Computed values

r2SCAN predicts that Sc$_{3}$IrSi$_{3}$ (#62) has a net magnetic moment of 0.0 μB per atom. r2SCAN+U gives Sc$_{11}$W$_{12}$MoO$_{48}$ (#10) (remark: the magnetic order is undecided) a net magnetic moment of 0.2 μB per atom. r2SCAN+D3 gives TiTe$_{5}$ (#63) a net magnetic moment of 0.0 μB per atom. PBEsol predicts that Cs$_{2}$Th$_{3}$Te$_{6}$ (#12) has a net magnetic moment of 0.0 μB per atom.